First-principles data

Formula & Case & Theory & Remark & Result \\
\hline
initially bare amorphous InGaZnO4, after replacing 7.7 O per nm² by S & 1.16 nm² cell & r2SCAN+rVV10 & a rebuilt layer, which a real surface needn't reach; from a provisional projection; one patch of a glass that a learned potential made; the slab may be too thin & avg. ICOHP (In–O back bonds, intact), before modification, surface In binding 1 added S -3.77 eV; ⟨ICOHP⟩ of intact In–O backbonds, after modification, surface In with 1 added S -3.78 eV \\
initially bare amorphous Al2O3, after adsorbing 9.9 HBr per nm² & 1.11 nm² cell & r2SCAN+rVV10 & a rebuilt layer, which a real surface needn't reach; from a provisional projection; one patch of a glass that a learned potential made & avg. ICOHP (Al–O back bonds, intact), before modification, surface Al binding 1 added Br -6.05 eV; ⟨ICOHP⟩ of intact Al–O backbonds, after modification, surface Al with 1 added Br -5.43 eV \\
initially clean monoclinic ZrO2(-111) with 6.8 O per nm² each replaced by 2 Br & surface area of 1.33 nm² per cell & r2SCAN+rVV10 & a rebuilt layer, which a real surface needn't reach; from a provisional projection & avg. ICOHP (Zr–O back bonds, intact), before modification, surface Zr binding 2 added Br -3.87 eV; ⟨ICOHP⟩ of intact Zr–O backbonds, after modification, surface Zr with 2 added Br -4.27 eV \\
reconstructed hydroxylated tetragonal SrTiO3(001), SrO-terminated, with OH bridging two Sr and lattice OH, after adsorbing 1.7 HF per nm² & surface area of 1.21 nm² per cell & r2SCAN+rVV10 & from a provisional projection & avg. ICOHP (Sr–O back bonds, intact), before modification, surface Sr binding 1 added F -0.78 eV; ⟨ICOHP⟩ of intact Sr–O backbonds, after modification, surface Sr with 1 added F -0.67 eV \\
SnO2(110) (rutile, initially clean) + 3.1 HF(ads) per nm² & surface area of 1.29 nm² per cell & r2SCAN+rVV10 & from a provisional projection; sensitive to the slab's thickness & avg. ICOHP (Sn–O back bonds, intact), before modification, surface Sn binding 1 added F -5.00 eV; ⟨ICOHP⟩ of intact Sn–O backbonds, after modification, surface Sn with 1 added F -4.54 eV \\
restructured low-cristobalite SiO2(101) carrying NH2, after exchanging 1.2 NH2 nm⁻² for F & surface area of 1.63 nm² per cell & r2SCAN+rVV10 & from a provisional projection; the surface is metastable, as it has a lower form & avg. ICOHP (Si–O back bonds, intact), before modification, surface Si binding 1 added F -8.89 eV; ⟨ICOHP⟩ of intact Si–O backbonds, after modification, surface Si with 1 added F -9.18 eV \\